Simulation summary

According to r2SCAN+rVV10, CuMg2CrSe4 in Cmmm has a density of 5.29 g cm⁻³, an energy above the convex hull of competing phases of 95 meV per atom and an atomization energy per atom of 3.74 eV atom⁻¹.